Formula & System & Theory & Remark & Adsorption energy for molecular (undissociated) adsorption, negative if favourable [eV] \\
\hline
amorphous SiO2 film surface with an areal OH density of 4.1/nm² & bis(ethylcyclopentadienyl)ruthenium adsorbed on a full inhibitor layer of hexamethyldisilazane (bound by SiMe3(NHSiMe3) + H* → SiC3H9* + SiC3H11N; 2.8 per nm²), in-plane cell area 1.45 nm² & HSE06-D3(BJ)//r2SCAN+rVV10 & not checked against measurements; one patch of a glass that a learned potential made; the slab has a lower form & -0.61 \\